First-principles data

## As5 S1 Y6 [C2/m], +2% biaxial strain in the (001) plane
r²SCAN results
longest distance from Y to its first shell of neighbours: 2.927 Å
strain normal to the (001) plane: -1.460 %

## N1 Si1 Y3 [Cmcm], +1% biaxial strain in the (001) plane
r²SCAN results
longest distance from Y to its first shell of neighbours: 2.486 Å
strain normal to the (001) plane: -0.597 %

## C2 N1 Y6 [C2/m], -1.5% biaxial strain in the (010) plane
r²SCAN results
longest distance from Y to its first shell of neighbours: 2.492 Å
strain normal to the (010) plane: 0.705 %

## La1 O8 Ta2 Y1 [C2], +2% biaxial strain in the (001) plane
r²SCAN results
longest distance from Y to its first shell of neighbours: 2.499 Å
strain normal to the (001) plane: -1.772 %

## Fr3 Lu2 S6 Y1 [C2/m], at 1 GPa
HSE results
longest distance from Y to its first shell of neighbours: 2.760 Å
change in volume: -2.137 %

## Au6 Lu1 Y1 [Pmm2], +1.5% uniaxial strain along [001]
r²SCAN results
longest distance from Y to its first shell of neighbours: 3.062 Å
mean transverse strain: -0.601 %

## Cu1 Se6 Y3 [P-1], +3% uniaxial strain along [001]
r²SCAN results
longest distance from Y to its first shell of neighbours: 3.016 Å
mean transverse strain: -0.960 %

## Co2 Mg3 Y2 [C2/m], +4.5% biaxial strain in the (010) plane
r²SCAN results
longest distance from Y to its first shell of neighbours: 3.902 Å
strain normal to the (010) plane: -5.297 %

## α-Y2Si2O7 [P-1]
r²SCAN results
longest distance from Y to its first shell of neighbours: 2.765 Å

## In1 Na4 S8 Sc1 Y2 [C2/m], +3% biaxial strain in the (100) plane
r²SCAN results
longest distance from Y to its first shell of neighbours: 2.775 Å
strain normal to the (100) plane: -1.485 %

## Ge3 Y1 [Cmcm], at 2 GPa
r²SCAN results
longest distance from Y to its first shell of neighbours: 3.227 Å
change in volume: -2.345 %

## perovskite yttrium orthochromite
r²SCAN results
remark: not the ground state
longest distance from Y to its first shell of neighbours: 2.656 Å